Computed values

We ran HISS on the (11-20) surface of CsHgInCl6 (P312) (10.1 Å film) and found that its electron affinity χ is 3.90 eV.